{"formula": "TiO2 (anatase, 16 f.u.) with Ti partially replaced by 3 P and 1 Li", "case": "energetically preferred among sampled configurations, mechanically free", "xc": "HSE06 on r2SCAN+rVV10 geometries", "remark": "the same calculation in r2SCAN+rVV10 missed its lab check; the rutile cell can't hold a distortion that may lower it; these methods wrongly put other TiO2 phases below rutile", "energy relative to the rutile phase [meV per formula unit]": -61.9}
{"formula": "defect complex of C_O and H near the interface of amorphous HfO2 on amorphous InGaZnO4", "case": "in the amorphous InGaZnO4, 3.1 Å away from interface 1", "xc": "HISS", "remark": "one site in one model; includes a wider rearrangement of the stack; an unsure charge correction; the passivant doesn't stay bonded at the defect; its depth differs with its charge; not checked against measurements", "binding energy (positive if bound) relative to a free H atom (charge +6 before and after) [eV]": -0.53, "binding energy (positive if bound) relative to a free H atom (Fermi level at the VBM of amorphous InGaZnO4) [eV]": 6.55, "binding energy (positive if bound) relative to a free H atom (Fermi level at mid-gap of amorphous InGaZnO4) [eV]": 4.78, "binding energy (positive if bound) relative to a free H atom (Fermi level at the CBM of amorphous InGaZnO4) [eV]": 3.00}
{"formula": "diamond-cubic Ge", "sg": "Fd-3m", "case": "O on Ge's site, charge -2, O relaxed off the site, like an interstitial beside a vacancy", "xc": "r2SCAN + T-matrix", "remark": "not checked against measurements; rough, as its electronic state depends on the k-points; rough, as an atom is too loosely held to be harmonic; sensitive to a small gap between the defect's levels", "lowest resonant phonon-scattering frequency (sharp or broad, from the scattering phase shifts) [THz]": 1.1}
{"formula": "layered hexagonal (held flat) Al0.75Sc0.25N with Mg on 8.33% of the cation sites and Hf on 8.33% of the cation sites", "case": "stress-free, one quasi-random Al28Sc12Hf4Mg4N48 cell", "xc": "HSE06 on r2SCAN+rVV10 geometries", "remark": "not checked against measurements", "energy relative to the wurtzite phase [meV per formula unit]": 45.7}
{"formula": "gas-phase abstraction Al(CH3CH(CH3)O)(CH3)2 + Br → Al(CH3CH(CH3)O)(CH2)(CH3) + HBr", "xc": "transition-state theory with Eckart tunneling on PW6B95-D3(BJ)//ωB97X-D3(BJ)", "remark": "the pair may be trapped as a complex", "log10 of the rate constant in cm³ molecule⁻¹ s⁻¹ (100 °C, high-pressure limit)": -17.1, "log10 of the rate constant in cm³ molecule⁻¹ s⁻¹ (200 °C, high-pressure limit)": -16.0, "log10 of the rate constant in cm³ molecule⁻¹ s⁻¹ (300 °C, high-pressure limit)": -15.2, "log10 of the rate constant in cm³ molecule⁻¹ s⁻¹ (400 °C, high-pressure limit)": -14.6}
{"formula": "reaction Al(Me-amd)Cl* → AlCl* + Me-amd* on Al/Cu-terminated θ-CuAl2(101)", "case": "Me-amd: N,N'-dimethylacetamidinate", "xc": "harmonic transition-state theory on optB88-vdW//rev-vdW-DF2", "remark": "the same calculation in rev-vdW-DF2 missed its lab check on barriers; the surface itself rearranges; DFT didn't follow the whole path", "log10 of the forward rate constant in s⁻¹ (200 °C)": 5.9, "log10 of the forward rate constant in s⁻¹ (300 °C)": 6.8, "log10 of the forward rate constant in s⁻¹ (400 °C)": 7.5, "log10 of the backward rate constant in s⁻¹ (300 °C, per site at unit coverages)": 10.5}
{"formula": "an extra Pd atom in amorphous Ni50Zr50", "case": "relaxed from the largest voids, mean over sites", "xc": "RPBE on r2SCAN geometries", "remark": "not checked against measurements; a learned potential made the glass", "solution energy (against bulk Pd) [eV]": -0.74, "solution energy at the easiest hop's saddle (against bulk Pd) [eV]": 0.16}
{"formula": "aluminum (111) (clean starting surface, added bromine coverage 4.8 nm⁻²)", "case": "recoil ejection of AlBr2 from the surface, Al at z_top − 0.98 Å (z_top = highest atom), AlBr2 kicked as one unit along the outward normal, bonded to the surface via 1 Al-Al and 1 Al-Br, A = 0.83 nm², T = 0 K", "xc": "PBEsol on r2SCAN geometries", "remark": "the same calculation in r2SCAN missed its lab check on differences between elements' cohesive energies", "frozen-atom removal energy (to take neutral AlBr2 far away with every atom frozen) [eV]": 2.69}
{"formula": "rutile titanium dioxide", "sg": "P4_2/mnm, #136", "case": "Y incorporated on the Ti sublattice, spin-polarized, total moment 1 μB at charge state 0 and 0 μB at charge state -1", "xc": "HSE06", "remark": "depends on the cell's size; the host itself traps this carrier about as well", "transition level above valence band (0/-1) [eV]": 0.29, "transition level below conduction band (0/-1) [eV]": 3.13}
{"formula": "hexagonal lanthanum oxide", "sg": "P-3m1, #164", "case": "Ni incorporated on the La sublattice, spin state with total moment 2 μB for defect charge -1 and 1 μB for defect charge -2, metastable form of the defect at charge -2", "xc": "DD-r2SCAN + one-dimensional multiphonon theory with HSE06 coupling", "remark": "it has rearranged away from the named sites; one vibration describes it poorly; such values missed their lab check badly, and real capture can be far faster", "direct multiphonon capture cross-section at 300 K (electron capture at charge -1) [cm²]": 4.6e-15}
{"formula": "one Y atom on free-standing monolayer 1H-WS2 with O in place of one S of the upper face", "case": "where it lands from above, in a periodic sheet of 81 atoms", "xc": "r2SCAN+rVV10", "highest filled level relative to the vacuum (on the atom's side) [eV]": -3.75, "lowest empty level relative to the vacuum (on the atom's side) [eV]": -3.45}
{"formula": "clean Co(0001)", "case": "surface Co atom (bonded to 9 Co, and to C of the adsorbate; 0.1 Å above the adsorbate-free surface's top heavy atom; one of 3 alike) beside reacted COS (split into CO (on Co) and S (on Co)), adsorption density 1.19 nm⁻²", "xc": "RPBE ΔSCF on r2SCAN+rVV10 geometries", "remark": "its lab check passed, but had no case like this; other products may be lower; about the mean of a spin-split line", "core-level Co 2p3/2 binding-energy shift (relative to the substrate's own line) [eV]": -0.12}